First-principles data

r2SCAN+U gives Sr2CoRhO6 [No. 12] a mean phonon frequency of 300 cm-1, a Debye temperature of the mean phonon frequency of 575 K, a widest phonon gap of 33 cm-1, a zero point energy of 55.7 meV/atom and an isochoric specific heat at 298 K of 0.473 J/(g K).
r2SCAN+rVV10 gives Ba2MgAs2 [No. 36] a mean phonon frequency (Ba) of 86 cm-1, a mean phonon frequency (Mg) of 215 cm-1 and a mean phonon frequency (As) of 129 cm-1.
r2SCAN gives β-Nb2C [P-31m] a mean phonon frequency (Nb) of 200 cm-1 and a mean phonon frequency (C) of 593 cm-1.
r2SCAN+rVV10 predicts that Sn3SeS3 [P21/m] has a mean phonon frequency of 152 cm-1, a Debye temperature of the mean phonon frequency of 292 K, a widest phonon gap of 0 cm-1, a zero point energy of 28.3 meV/atom and an isochoric specific heat at 298 K of 0.310 J/(g K).